r2SCAN run on Li₂ZnAl₂ (space group R3̄m, No. 166) finished: mean atomic volume = 15.0 Å³/atom